Simulation summary

We ran r²SCAN+rVV10 on a surface Si atom (bonded to 3 Co and 3 Si, and to F of the adsorbate; 0.2 Å below the adsorbate-free surface's top heavy atom; one of 3 alike) beside reacted ClF3 (split into Cl (on Si) and 3 × F (on Si)) on bare CoSi2(111), ending in a Si-Co-Si trilayer (coverage 0.91 per nm²) (remark: other products may be lower) and found that its shortest bond length Si-Co is 2.36 Å, its longest bond length Si-Co is 2.39 Å, its shortest bond length Si-Si is 2.50 Å, its longest bond length Si-Si is 2.52 Å and its bond length Si-F (to the adsorbate) is 1.60 Å.